{"compound": "CaIrO6Sn", "space_group": "P-31c, no. 163", "method": "DFT (r2SCAN)", "rms vibrational amplitude of calcium along a single axis at T = 0 K [Å]": 0.049, "rms vibrational amplitude of tin along a single axis at T = 0 K [Å]": 0.033, "rms vibrational amplitude of iridium along a single axis at T = 0 K [Å]": 0.028, "rms vibrational amplitude of oxygen along a single axis at T = 0 K [Å]": 0.056}